Hf in place of one Mo atom 4.1 Å below the Si-terminated Mo3Si(110) surface by BEEF-vdW on rescaled rev-vdW-DF2 geometries (remark: the same calculation in rev-vdW-DF2 missed its lab check on pure metals) -> E_sub (Hf replacing Mo, solid Hf and Mo as references) -0.08 eV
a-InGaZnO4 obtained at a quenching rate of 3 K ps⁻¹, Zn atom (neighbours O at 2.00, 2.03, 2.05 and 2.23 Å; H at 1.79 Å; nearest metal In at 2.93 Å; 1.79 Å from the defect) at interstitial H (charge -1; as H on metal; nearest metals Zn at 1.8 Å, In at 1.9 Å, Zn at 2.5 Å, In at 3.4 Å and Zn at 3.5 Å) by r²SCAN (remark: such values missed their lab check; a learned potential made the glass; usually not the lowest form at this charge; includes a lasting rearrangement of the glass) -> ⁶⁷Zn quadrupolar coupling constant C_Q 26.7 MHz, electric field gradient asymmetry parameter 0.31
pristine W(110), reaction MoCl5 → MoCl5* (between the inhibitors) at a full inhibitor layer of C6H6 (bound by C6H6 → C6H5* + ½ H2; 2.7 per nm²), supercell area of 1.48 nm² by optB88-vdW//r²SCAN+rVV10 (remark: not checked against measurements; the inhibitors move aside, over an unknown barrier; the top may be a constrained point on the way into the layer) -> transition-state energy relative to the separated reactants 0.05 eV
unsupported 8-cation-layer HfO2 (011) slab cleaved from the monoclinic P21/c phase, with 5 adsorbed H2O per face in a 37 Å² surface unit cell by LDA on r²SCAN+rVV10 geometries (remark: not checked against measurements) -> E_rel w.r.t. monoclinic P21/c bulk and H2O(g) at 0 K -410.7 meV per cation